DFT (r2SCAN) run on amorphous InGaZnO4 of low density (4.75 g/cm³), Zn atom (bonded to 4 O; 2.81 Å from the defect) at an O vacancy holding two H (charge 0; as two H on metals; the missing O was bonded to 1 Ga and 2 Zn; nearest metals Ga at 1.8 Å, Zn at 2.0 Å, Zn at 2.8 Å, In at 2.9 Å and Ga at 3.7 Å) (remark: not checked against measurements; a learned potential made the glass; with the core hole its sign may differ) finished: Zn 1s binding energy shift in the initial-state approximation, relative to the Zn mean in the pristine film = -0.10 eV, initial-state contribution to the Zn 1s binding energy shift, referenced to the same atom with no defect present = 0.36 eV